Task: estimate the SevenNet-l3i5 (machine-learned potential) result for MgCd3ZnTe5 (Cm) (+1% biaxial strain in the (001) plane).
Answer: volume per atom 34.9 Å³/atom

Task: estimate the GGA-PBE result for Cu3TaSe2S2 (Cmm2).
Answer: volume per atom 22.4 Å³/atom